Formula & Symmetry & System & Theory & Remark & Result \\
\hline
AlGaBP$_{3}$ & C222$_{1}$ & [010]–[001] shear strain: +3% & PET-OMat-S (machine-learned potential) & - & E$_{strained}$ − E$_{unstrained}$ 3.897 meV atom⁻¹; tangential stress 2.397 GPa \\
RuNi & R-3m & -1% biaxial strain in the (0001) plane & SevenNet-0 (machine-learned potential) & - & E$_{strained}$ − E$_{unstrained}$ 3.801 meV atom⁻¹; mean in-plane stress σ$_{∥}$ (positive = tensile) -4.893 GPa \\
CdZn$_{3}$O$_{4}$ (cadmium zinc oxide) & P3m1 & under uniaxial strain of +3% in the [0001] direction & GGA-PBEsol & - & E$_{strained}$ − E$_{unstrained}$ 5.164 meV atom⁻¹; uniaxial stress (+ tensile, − compressive) 4.546 GPa \\
Zn2InGaO5 & P63/mmc & +1.5% biaxial strain in the (0001) plane & SevenNet-l3i5 (machine-learned potential) & - & E$_{strained}$ − E$_{unstrained}$ 3.883 meV atom⁻¹; mean in-plane stress σ$_{∥}$ (positive = tensile) 3.289 GPa \\
ScCo$_{6}$InN$_{2}$ (scandium cobalt indium nitride) & P4/mmm & -2% biaxial strain parallel to (001) & PET-OMat-S (machine-learned potential) & - & E$_{strained}$ − E$_{unstrained}$ 9.277 meV atom⁻¹; mean in-plane stress σ$_{∥}$ (positive = tensile) -6.817 GPa \\
NbTaLiAgO$_{6}$ & R3 & under uniaxial strain of +2% in the [0001] direction & GGA-PBE & - & E$_{strained}$ − E$_{unstrained}$ 2.203 meV atom⁻¹; uniaxial stress (+ tensile, − compressive) 3.171 GPa \\
SnGe (tin germanide) & Pmma & +1.6% [100] uniaxial strain, lateral dimensions fixed & GFN1-xTB (tight binding) & - & E$_{strained}$ − E$_{unstrained}$ 2.125 meV atom⁻¹; uniaxial stress (+ tensile, − compressive) 1.329 GPa \\
BST50 & Amm2 & under uniaxial strain of -1.5% in the [001] direction & PET-OMAD-S+D3(BJ) (machine-learned potential) & doubtful & E$_{strained}$ − E$_{unstrained}$ 2.023 meV atom⁻¹; uniaxial stress (+ tensile, − compressive) -3.954 GPa \\